Calculations on the (010) surface of Ge₃SSeTe (space group Cm, no. 8) (slab thickness = 7.9 Å) with r2SCAN+rVV10 (remark: doubtful: it includes the strain energy of another functional's geometry) yield a surface energy of 0.33 J m⁻².